DFT results

GGA-PBEsol run on hexagonal wurtzite Al0.75Sc0.25N with a cation-site Hf fraction of 4.17% and an anion-site C fraction of 4.17%, zero pressure, one Al34Sc12Hf2C2N46 SQS (remark: the same calculation in HSE06 missed its lab check) finished: computed band gap (counting any defect levels) = 2.67 eV
r²SCAN run on Cu [Fm-3m], ordered Pb-for-Cu substitution (1 per 16 Cu sites), charge-neutral Cu15Pb supercell (Im-3m) under uniaxial tensile stress along [110] finished: length of the most stretched Cu–Cu bond at 7.5% tensile strain = 2.748 angstrom, length of the most stretched Cu–Cu bond at 10% tensile strain = 2.844 angstrom
GGA-PBEsol run on W [Im-3m], manganese impurity atom on the (110) facet, substitutional Mn on a top-layer W site at the step foot of unreconstructed vicinal (5 4 -1), 11.6 Å wide terraces, one Mn every 8.2 Å along the [1-11] step direction finished: atomic magnetic moment of manganese = 1.6 μ_B
rev-vdW-DF2 run on alpha-cristobalite SiO2 (101) surface carrying 4.9 × 10¹⁴ single silanols/cm², band of the bend of OH bonded to Si (mixed with the Si-O stretch of OH bonded to Si; motion of the slab's own bonds; the higher in wavenumber of 2 such; 4 modes per cell) at the reacting site before the step O-SiMe3* + WF6 → O-WF5* + SiMe3F (earlier: SiMe3(NMe2) binds at O-H and loses NMe2 as HNMe2), slab model with a cell area of 1.6 nm² (remark: not checked against measurements) finished: integrated IR absorption intensity per cell, polarised along the surface normal = 31 km/mol
rev-vdW-DF2 run on SiH3CH3 on Si-terminated NbSi2(10-12) with 9.1 Cl atoms per nm² preadsorbed, periodic surface cell of 1.53 square nanometres (remark: the surface itself rearranges; an adsorbed state may be short-lived; the layer has a lower arrangement that the search missed; the search may have missed a lower arrangement of the layer; may include a further rebuilding of the surface) finished: net QTAIM charge on the adsorbate = 0.01 e, adsorption-induced work function change = -0.07 eV, highest harmonic wavenumber of the adsorbate = 3028 cm^-1
RPBE ΔSCF on r2SCAN+rVV10 geometries run on clean Co(0001), C atom (bonded to H and 2 C, and to Co of the surface; C-C 1.43 to 1.44 Å, C-surface Co 2.02 Å; one of 2 alike) of intact adsorbed PhSH, at a coverage of 1.19/nm² (remark: not checked against measurements; at best metastable, as a reacted form is lower) finished: core-level C 1s binding-energy shift (relative to C bonded to H and 2 C in gaseous PhSH, C-C 1.39 Å, the higher in binding energy of 2 such, after adding the adsorbate-free surface's work function) = -1.10 eV
RPBE//rev-vdW-DF2 run on reaction Rh(C2H4)2(acac)(g) + 13/2 H2(g) → Rh(s) + 2 CO(g) + 7 CH4(g), acac: acetylacetonate (remark: this method missed its lab check, putting depositions too far uphill) finished: electronic reaction energy ΔE_r = -5.83 eV, Gibbs free energy of reaction at 200 °C and 1 bar partial pressure of each gas = -6.69 eV, Gibbs free energy of reaction at 300 °C and 1 bar partial pressure of each gas = -7.01 eV, Gibbs free energy of reaction at 400 °C and 1 bar partial pressure of each gas = -7.30 eV
RPBE//rev-vdW-DF2 run on elementary reaction cyclo[CH(SiI2)CHCHCHCH]_ads → cyclo[CH(SiI)CHCHCHCH]_ads + I_ads over Mo/Si-terminated tetragonal-phase MoSi2(110) (remark: the saddle has no imaginary mode on a rigid slab) finished: E_TS − E_IS, with the adsorbed reactant as initial state = 0.69 eV
r2SCAN+rVV10 run on hydroxylated β-Ga2O3(010) surface with 5.8 terminal and 5.8 bridging OH groups per nm², O atom (in C2H6GaO3; bonded to O and Ga, and to Ga of the surface) of the adsorbed product of the step O-GaMe2* + O3 → O-GaMe(OOOMe)* (earlier: GaMe3 binds at O-H and loses Me as CH4), at a coverage of 0.73/nm² (remark: the product may have lower forms) finished: length of the O–O bond = 1.47 angstrom, length of the O–Ga bond = 1.90 angstrom, bond length between adsorbate O and surface Ga = 2.10 angstrom, height above the topmost non-hydrogen atom of the adsorbate-free surface = -0.3 angstrom
r2SCAN on r2SCAN+rVV10 geometries run on unfunctionalized (10-10) face of ZnO in the wurtzite structure, surface O atom (bonded to 3 Zn, and to Al of the adsorbate; 0.8 Å below the adsorbate-free surface's top heavy atom) beside the adsorbed product of the step AlMe2* → AlMe* + Me* (earlier: AlMe3 monomer dissociates at its bond to Me), at a coverage of 0.75/nm² (remark: the product may have lower forms) finished: Bader atomic charge q(O) in the electronic ground state = -1.40 e, Bader charge on core-ionised O, counting the hole's positive charge = -0.88 e
LAK on r2SCAN geometries run on non-crystalline Ga-Zn oxide of metal composition Ga:Zn = 5:1, O atom (bonded to 3 Ga; 2.90 Å from the defect) at interstitial H (charge -1; as H on metal; nearest metals Ga at 1.5 Å, Zn at 2.0 Å, Ga at 3.0 Å, Ga at 3.3 Å and Ga at 3.3 Å) (remark: such values missed their lab check; a learned potential made the glass; usually not the lowest form at this charge; includes a lasting rearrangement of the glass) finished: oxygen-17 quadrupolar coupling C_Q = 5.86 MHz
PBEsol on HSE06 geometries run on h-BN [P6_3/mmc], substitutional silicon on the boron site neighboring substitutional silicon on the boron site, at the measured lattice, charge +1, spin 1/2, about C1 symmetry, nucleus: N with 2 B at 1.43 Å and 1 Si at 1.69 Å, 1.69 Å from the atom with the most spin finished: a_iso(¹⁴N) = 19.0 MHz, ¹⁴N dipolar HFCC A_dip (A∥ = A_iso + 2A_dip) = 3.05 MHz, e²Qq/h (¹⁴N) = -1.09 MHz, spin-up minus spin-down electron count in the atom's Voronoi cell = 0.058 electrons
r²SCAN run on In2O3 in the amorphous state, O atom (bonded to 4 In; 2.89 Å from the defect) at interstitial H (charge -1; as H on metal; nearest metals In at 1.9 Å, In at 2.8 Å, In at 2.8 Å, In at 3.1 Å and In at 3.5 Å) (remark: not checked against measurements; a learned potential made the glass; usually not the lowest form at this charge; without the cell's charged background, about 0.2 eV higher per unit of positive charge; with the core hole its sign may differ) finished: initial-state chemical shift of the O 1s binding energy from its mean in the defect-free film = 0.13 eV, initial-state O 1s core-level binding energy shift relative to the same atom in the defect-free structure = -0.12 eV
ωB97X-D3(BJ) run on transition state for conversion of SiBr4 and CH3CH(CH3)OH into SiBr3OCH(CH3)2 and HBr by homogeneous vapor-phase protonolysis, reaction path with spin multiplicity 1 finished: abs(ν_imag) = 145 cm^-1, Hirshfeld charge of the first reactant fragment = -0.27 e
r2SCAN+rVV10//rev-vdW-DF2 run on reaction Mo(PhEt)2* → Mo(PhEt)* + PhEt* on Mo(321) precovered with 0.6 PhEt per nm², 1.67 nm² cell, PhEt: ethylbenzene (remark: the same calculation in rev-vdW-DF2 missed its lab check on clean surfaces' barriers) finished: E_TS(covered) − E_TS(clean), both relative to the gas phase = 0.34 eV
HSE06 on r2SCAN geometries run on non-crystalline In-Zn oxide of metal composition In:Zn = 1:2, O atom (bonded to 1 In and 3 Zn at 1.94 to 2.19 Å), defect-free, melt-quenched sample 6 (remark: such values missed their lab check; a learned potential made the glass) finished: oxygen-17 quadrupolar coupling C_Q = 2.77 MHz